First-principles data

At the PBEsol ΔSCF on r2SCAN+rVV10 geometries level, a surface Hf atom (bonded to 5 O and N, and to O of the adsorbate; 1.2 Å below the adsorbate-free surface's top heavy atom) beside the adsorbed product of the step N-H* + MoO2Cl2 → N-MoO2Cl* + HCl on monoclinic HfO2(001) after amination, with bridge-bonded NH2 at 3.8 nm⁻² and bridge-bonded OH at 3.8 nm⁻² (adsorbate coverage of 0.95 per nm²) (remark: its lab check passed, but had no case like this; the surface is metastable, as it has a lower form; the product may have lower forms; less sure for a transition metal in a compound) shows an E_B(Hf 4f7/2) − E_B(substrate Hf 4f7/2) of -0.07 eV.